## Ga₄PAs₂Sb (I4̄, #82)
GFN1-xTB (tight binding) results
shear modulus (VRH average): 29.46 GPa
Young's modulus (Voigt–Reuss–Hill average): 75.85 GPa
elastic constant C11: 86.96 GPa
elastic constant C12: 45.90 GPa
elastic constant C13: 45.87 GPa
elastic constant C33: 86.00 GPa

## CsNa₂ScP₂O₈ (P3̄m1, #164)
DFT-PBEsol results
shear modulus (VRH average): 42.09 GPa
Young's modulus (Voigt–Reuss–Hill average): 105.2 GPa
elastic constant C11: 155.2 GPa
elastic constant C12: 58.18 GPa
elastic constant C13: 43.99 GPa